DFT results

- NiMn5O4(BO3)2 (space group Pmc21): r2SCAN+U mean Bader basin volume (Ni) 8.9 Å³, mean Bader basin volume (Mn) 8.9 Å³, mean Bader basin volume (B) 1.6 Å³, mean Bader basin volume (O) 12.6 Å³
- CeIr2Ge2 (space group P4/nmm): DFT-r2SCAN mean Bader charge (Ce) 1.64 e, mean Bader charge (Ir) -1.11 e, mean Bader charge (Ge) 0.30 e
- Tb(SeO3)Cl (space group Pnma): DFT-r2SCAN mean Bader charge (Tb) 2.27 e, mean Bader charge (Se) 2.14 e, mean Bader charge (Cl) -0.77 e, mean Bader charge (O) -1.21 e
- TlAgNpCl6 (space group P-31c): DFT-HSE06 calculated band gap 2.58 eV